Calculated properties

## clean β-Si₃N₄(0001) slab, surface Si atom (bonded to 3 N, and to O of the adsorbate; 0.2 Å below the adsorbate-free surface's top heavy atom) beside reacted HCOOH (split into OH (on Si) and CHO (on N and Si)), areal coverage of 0.67 per square nanometer
r2SCAN ΔSCF on r2SCAN+rVV10 geometries results
remark: its lab check passed, but had no case like this; the surface is metastable, as it has a lower form; other products may be lower
Si 2p3/2 binding energy (referenced to the vacuum level of the adsorbate-free surface, calibrated to one measured line): 107.94 eV
Si 2p3/2 chemical shift referenced to the substrate's own Si 2p3/2 line: 1.13 eV
initial-state Si 2p3/2 chemical shift referenced to the substrate signal: 0.84 eV
final-state component of the Si 2p3/2 CLS (referenced to the substrate line): 0.29 eV